According to HSE06 on r2SCAN geometries, an O atom (bonded to 2 In and 2 Zn; 3.83 Å from the defect) at interstitial H (charge -1; as a hydroxyl; nearest metals Ga at 2.4 Å, Ga at 2.4 Å, Zn at 2.5 Å, In at 3.1 Å and In at 3.2 Å) in amorphous InGaZnO4 quenched at 3 K/ps (remark: such values missed their lab check; a learned potential made the glass; metals trap two of the electrons, and in HSE06 such forms are almost never as stable as charge +1; includes a lasting rearrangement of the glass; the sign means little, as η is near 1) has a C_Q(¹⁷O) of -2.93 MHz.
According to LAK on r2SCAN geometries, an O atom (bonded to 1 Ga and 3 Zn at 1.94 to 2.07 Å) in amorphous In-Ga-Zn oxide (In:Ga:Zn = 2:1:2) (defect-free, quenched sample 3) (remark: such values missed their lab check; a learned potential made the glass) has a C_Q(¹⁷O) of -1.62 MHz.
At the r2SCAN level, an O atom (bonded to 1 In and 2 Ga at 1.81 to 2.16 Å) in a-InGaZnO (In:Ga:Zn = 2:3:1) (pristine, quenched model 2) (remark: such values missed their lab check; a learned potential made the glass) shows a C_Q(¹⁷O) of 4.18 MHz and a quadrupole asymmetry parameter η of 0.57.
At the HSE06 on r2SCAN geometries level, an O atom (bonded to 1 In, 1 Ga and 1 Zn; 3.34 Å from the defect) at an O vacancy (charge 0; the missing O was bonded to 1 In, 1 Ga and 2 Zn; nearest metals Ga at 1.7 Å, Zn at 1.9 Å, Zn at 2.0 Å, In at 2.9 Å and Ga at 3.2 Å) in a-InGaZnO (In:Ga:Zn = 4:2:3) (remark: such values missed their lab check; a learned potential made the glass) shows a C_Q(¹⁷O) of 5.74 MHz.